Q: What does SOGGA give for orthorhombic CuGe2Pd8(001) surface (Immm) (d_slab = 5.7 Å) (remark: doubtful: it includes the strain energy of another functional's geometry)?
A: The γ_surf is 1.83 J m-2.

Q: What does HSE give for the (100) surface of InAl2P2As (I-4m2) (8.0 Å film)?
A: The average nearest-neighbor distance is 2.397 angstrom, the height difference between the highest and lowest nuclei in the film is 6.482 angstrom and the separation of the closest pair of atoms is 2.331 angstrom.

Task: estimate the PBEsol+DMFT result for orthorhombic CrLaS3 (Pnma).
Answer: largest screened d-shell local moment in the paramagnetic phase 3.116 Bohr magnetons and max. instantaneous d moment 3.329 Bohr magnetons

Q: What does r²SCAN+SOC give for a neutral Ru vacancy (V_Ru) in tetragonal GeLaRu (P4/nmm) (simulation box of 24 atoms)?
A: The DOS near E_F (about ±0.4 eV) is 0.713 states/eV per atom.